Compound, Symmetry, System, Functional, Result
beta-CdP2, P43212, -, HSEsol, net magnetization 0.00 μB/atom
HfNi₆Ge₄, "P6̄m2, hexagonal", -, r²SCAN, G 62 GPa; modulus of elasticity in tension 166 GPa
(0001) CaIr surface, "R3̄m, rhombohedral", -, r2SCAN+rVV10, surface energy per unit area 0.29 J/m^2
(114) Cr₃Ni₁₂Zn surface, "P4/mmm, tetragonal", -, PBEsol, work function Φ 5.10 eV
BiScSe₃, "Pnma, orthorhombic", -, HSE06, V/N 27.2 Å³ per atom
Fe₄GaAl₃, "P4/mmm, tetragonal", -, r²SCAN, bulk modulus B_0 141 GPa
sillenite Bi₁₂SiO₂₀, -, substitutional lead on the bismuth site, "the study of a defect (r2SCAN, against HSE06's band edges)", dopant formation energy ΔE_f at E_F = E_VBM + E_g/2 0.21 eV
TiTa6W5, Immm, (101) surface, r2SCAN+rVV10, work function Φ 4.10 eV
Sc7InAl24N32, Cmm2, -, r2SCANh, theoretical E_gap with SO coupling 4.13 eV; mass density 3.48 g/cm³; energy above the lowest-energy combination of other phases 194 meV/atom
D022 NbAl₃, "I4/mmm, tetragonal", -, r²SCAN, G 115 GPa; modulus of elasticity in tension 269 GPa
(010) BaNiGe surface, "Pnma, orthorhombic", -, RPBE, RPBE-calculated adsorption energy E_ads for CO -2.05 eV
(100) orthorhombic perovskite BaHfS₃ surface, -, -, r2SCAN+rVV10, surface energy per unit area 0.79 J/m^2
BaCuSi₂O₆, "I4/mmm, tetragonal", -, r²SCAN, bulk modulus B_0 86 GPa
YAg₄Cd₈, "I4/mmm, tetragonal", -, r2SCAN+rVV10, G 25 GPa; modulus of elasticity in tension 67 GPa
CaLaCu₄, "Imm2, orthorhombic", NM calculation, r²SCAN, mass density 6.28 g/cm³; energy of cohesion 3.74 eV atom⁻¹; N(E_F) 0.541 per eV per atom
(111) Lu₂Zr₂O₇ surface, "C2/m, monoclinic", -, r2SCAN+rVV10, surface energy per unit area 1.16 J/m^2